Computed values

[RPBE] monoclinic Ag11Bi (space group C2/m, no. 12), (001) facet (remark: relaxed again to a volume 12% larger than its try's): energy of sulfur adsorption with the revised Perdew–Burke–Ernzerhof (RPBE) functional = 0.20 eV
[RPBE] monoclinic Ag9Au2Sb (space group C2/m, no. 12), (001) facet (remark: relaxed again to a volume 11% larger than its try's): energy of sulfur adsorption with the revised Perdew–Burke–Ernzerhof (RPBE) functional = 0.49 eV
[RPBE] orthorhombic Ag3Sb (space group Pmmn, no. 59), (001) facet: energy of sulfur adsorption with the revised Perdew–Burke–Ernzerhof (RPBE) functional = 0.25 eV